Computed values

DFT-PBEsol run on Co2PtNiAl2 (P4mm), (110) surface, 3.9 Å film finished: surface energy per unit area = 2.17 J m⁻²
DFT-r2SCAN run on sodium rhenate(VII) (NaReO4) (I4_1/a), (001)-oriented surface, film 5.8 angstroms in thickness finished: surface energy per unit area = 0.23 J m⁻²